Computed values

| Compound | Case | Method | Remark | Electric quadrupole coupling constant C_Q of the O-17 nucleus [MHz] |
|---|---|---|---|---|
| low-density a-InGaZnO₄ (ρ = 5.53 g/cm³) | O atom (bonded to 2 Ga and 1 Zn; 3.80 Å from the defect) at interstitial H (charge +1; as a hydroxyl; nearest metals Ga at 2.4 Å, In at 2.7 Å, Ga at 2.8 Å, Zn at 2.9 Å and Ga at 2.9 Å) | LAK on r2SCAN geometries | such values missed their lab check; a learned potential made the glass | 4.53 |